Calculated properties

vdW-DF3-opt2 predicts that Bi<sub>2</sub>Ge<sub>2</sub>S<sub>5</sub> in P-3m1 has a computed band gap E<sub>g</sub> of an isolated single layer of 0.75 eV.